At the r2SCAN with half a core hole level, an O atom (neighbours Ga at 1.81 Å (which has 4 O), Zn at 1.93 Å (4 O), Zn at 1.95 Å (4 O)) in InGaZnO₄ (amorphous, low density, 5.24 g/cm³) (sample 5, generated by quenching, no defect introduced, smeared by 1 eV, energy axis anchored to the peak position measured for ZnO) (remark: such values missed their lab check; a learned potential made the glass) shows an O K-edge absorption onset at a cross section of 0.25 Mb of 532.19 eV, an E_centroid (O K-edge XAS, 528–548 eV) of 539.24 eV, an O K-edge XANES peak energy (peak 1 of 3) of 533.7 eV, an O K-edge absorption peak energy (2nd of 3 peaks) of 536.5 eV and an energy of the 3rd of 3 peaks in the O K-edge XAS spectrum of 538.7 eV.